When the gas-phase dissociative electron attachment e⁻ + In(OiPr)3 → In(OiPr)2 + OiPr⁻ is calculated with B2GP-PLYP-D3(BJ)//ωB97X-D3(BJ) (remark: not checked against measurements), the thermochemical threshold E$_{th}$(0 K) is 1.39 eV.
We ran B2GP-PLYP-D3(BJ)//ωB97X-D3(BJ) on the gas-phase dissociative ionization e⁻ + SiH3(CH2SiMe3) → SiH3 + CH2SiMe3⁺ (rearranged) + 2 e⁻ (remark: not checked against measurements) and found that its thermochemical threshold E$_{th}$(0 K) is 10.16 eV.
We ran r2SCAN-D4//ωB97X-D3(BJ) on the gas-phase dissociative electron attachment e⁻ + FeCpH(CO)2 → FeCp(CO)2 + H⁻ (remark: not checked against measurements) and found that its thermochemical threshold E$_{th}$(0 K) is 2.01 eV.
When the electron-induced heterolytic cleavage PdBr$_2$ → PdBr⁺ + Br⁻ in the gas phase is calculated with r2SCAN-D4//ωB97X-D3(BJ) (remark: not checked against measurements), the thermochemical threshold E$_{th}$(0 K) is 7.99 eV.
We ran PBE0-D3(BJ)//ωB97X-D3(BJ) on the gas-phase dissociative electron attachment e⁻ + Si(OEt) → Si + OEt⁻ (remark: not checked against measurements) and found that its thermochemical threshold E$_{th}$(0 K) is 2.91 eV.
We ran B2GP-PLYP-D3(BJ)//ωB97X-D3(BJ) on the gas-phase dissociative electron attachment e⁻ + Ir(SiH3)(CO)2 → Ir(CO)2⁻ + SiH3 (remark: not checked against measurements) and found that its thermochemical threshold E$_{th}$(0 K) is 0.65 eV.
We ran PBE0-D3(BJ)//ωB97X-D3(BJ) on the gas-phase dissociative ionization e⁻ + HfCpH3 → HfH3⁺ + Cp + 2 e⁻ (remark: not checked against measurements) and found that its thermochemical threshold E$_{th}$(0 K) is 12.22 eV.
We ran CCSD(T)//ωB97X-D3(BJ) on F-atom loss on electron ionization of gaseous GaF$_2$(OH) (products: GaF(OH)⁺ + F + 2 e⁻) (remark: not checked against measurements) and found that its thermochemical threshold E$_{th}$(0 K) is 13.81 eV.